DFT-PBEsol run on Li2CaSiSe4 (I-4) finished: lowest optical phonon at the zone centre (negative if imaginary) = 49.90 cm⁻¹, mean electronic relative permittivity = 4.728, long-wavelength refractive index (mean over directions) = 2.174, birefringence (extraordinary less ordinary index) = 0.029